Calculated properties

gaseous WH4⁺, cation of: tungsten tetrahydride; ωB97M-V//ωB97X-D3(BJ); ground-state 2S + 1 value 2